We ran MACE-MPA-0 (machine-learned potential) on AgBGeO4 (I-4) and found that its Hill shear modulus is 35.49 GPa, its Young's modulus (Voigt–Reuss–Hill average) is 96.06 GPa, its C11 is 178.8 GPa, its C12 is 77.30 GPa, its C13 is 87.58 GPa and its C33 is 129.1 GPa.
When Hg6S3Se2Te (R3m) is calculated with PBE0-1/3 (remark: doubtful: the k-mesh, or the interpolation on it, may be too coarse), the calculated band gap Eg is 0.31 eV.
When Zr2CuAl (Pmmm) is calculated with GGA-PBEsol, the volume is 17.6 Å3/atom.
We ran r2SCAN meta-GGA on face-centered cubic iridium (-0.8% biaxial strain parallel to (111)) and found that its electrical resistivity at 300 K is 4.4 μΩ-cm. Measurements on unstrained Ir (Fm-3m) find a resistivity of 4.71 μΩ cm (wrought metal).